Calculated properties

| Compound | Space group | Method | Result |
|---|---|---|---|
| AgMgPtY | No. 216 | r²SCAN | interband ε2 (3 eV) 6.4; interband ε2 (5 eV) 5.0 |
| YGa4 | P21/m | r²SCAN | interband ε2 (3 eV) 21; interband ε2 (5 eV) 8.1 |
| Pt<sub>3</sub>Rh<sub>2</sub>Y | No. 65 | r²SCAN | interband ε2 (0.5 eV) 102; interband ε2 (0.75 eV) 74; interband ε2 (1 eV) 67; interband ε2 (1.25 eV) 38; interband ε2 (1.5 eV) 32; interband ε2 (2 eV) 21 |
| Ga<sub>4</sub>Ir<sub>3</sub> | No. 166 | r²SCAN | interband ε2 (3 eV) 9.4; interband ε2 (5 eV) 8.5 |
| AsAuSn<sub>2</sub> | No. 166 | r²SCAN | interband ε2 (0.5 eV) 82; interband ε2 (0.75 eV) 92; interband ε2 (1 eV) 74; interband ε2 (1.25 eV) 57; interband ε2 (1.5 eV) 37; interband ε2 (2 eV) 27 |
| Ca<sub>2</sub>Pt<sub>7</sub>Si<sub>12</sub> | No. 147 | r²SCAN | interband ε2 (0.5 eV) 53; interband ε2 (0.75 eV) 41; interband ε2 (1 eV) 31; interband ε2 (1.25 eV) 26; interband ε2 (1.5 eV) 21; interband ε2 (2 eV) 20 |
| Ca<sub>3</sub>PdZn | No. 11 | r²SCAN | interband ε2 (0.5 eV) 87; interband ε2 (0.75 eV) 49; interband ε2 (1 eV) 35; interband ε2 (1.25 eV) 21; interband ε2 (1.5 eV) 14; interband ε2 (2 eV) 7.8 |
| Al<sub>4</sub>Cu<sub>2</sub>Zr | No. 11 | r²SCAN | interband ε2 (3 eV) 26; interband ε2 (5 eV) 9.3 |
| BiPb<sub>2</sub>Se<sub>6</sub>Tl<sub>3</sub> | No. 12 | r2SCAN+rVV10 | interband ε2 (3 eV) 20; interband ε2 (5 eV) 5.3 |
| In<sub>4</sub>Mg<sub>4</sub>Sn<sub>5</sub> | No. 87 | r²SCAN | interband ε2 (3 eV) 7.6; interband ε2 (5 eV) 1.5 |
| PdPt2Ga6 | P-3m1 | r²SCAN | interband ε2 (0.5 eV) 51; interband ε2 (0.75 eV) 25; interband ε2 (1 eV) 21; interband ε2 (1.25 eV) 16; interband ε2 (1.5 eV) 8.5; interband ε2 (2 eV) 5.4 |
| Ga<sub>4</sub>Pd<sub>3</sub>Y<sub>2</sub> | No. 64 | r²SCAN | interband ε2 (3 eV) 9.2; interband ε2 (5 eV) 7.2 |
| AsCuSbTe | No. 166 | r2SCAN+rVV10 | interband ε2 (3 eV) 10; interband ε2 (5 eV) 9.4 |
| BiCa | No. 123 | r2SCAN+rVV10 | interband ε2 (3 eV) 6.9; interband ε2 (5 eV) 7.1 |
| Au<sub>2</sub>BaGa | No. 62 | r²SCAN | interband ε2 (3 eV) 11; interband ε2 (5 eV) 6.0 |
| GaInY<sub>2</sub> | No. 123 | r²SCAN | interband ε2 (0.5 eV) 39; interband ε2 (0.75 eV) 38; interband ε2 (1 eV) 36; interband ε2 (1.25 eV) 28; interband ε2 (1.5 eV) 21; interband ε2 (2 eV) 21 |